Calculated properties

Q: What does optB88-vdW//r²SCAN+rVV10 give for the reaction N-H* + Hf(MeCp)2Me(OMe) → N-Hf(MeCp)2Me* + MeOH (Hf(MeCp)2Me(OMe) = methoxo(methyl)bis(methylcyclopentadienyl)hafnium) on α-cristobalite SiO2(101) with 4.9 NH2 per nm² (1.63 nm² cell) (remark: not checked against measurements; the slab has a lower form; the surface is metastable, as it has a lower form)?
A: The reaction energy from the separated reactants to the separated products is 0.08 eV.

Q: What does rev-vdW-DF2//r²SCAN+rVV10 give for the reaction C4H11O3Si* + H* → C4H10 + H2O3Si* at a full inhibitor layer of butyltrihydroxysilane (bound by Si(nBu)(OH)3 + OH* → SiC4H11O3* + H2O; 4.2 per nm²) on a-HfO₂ (6.7 OH/nm²) (cell footprint 1.19 nm²) (remark: r2SCAN+rVV10 missed its lab check on layers' densities and losses; one patch of a glass that a learned potential made; other bonds change too)?
A: The reaction energy to the adsorbed products is 0.20 eV, the E_rxn, separated final state is 0.33 eV and the energy required to desorb the gaseous product is 0.14 eV.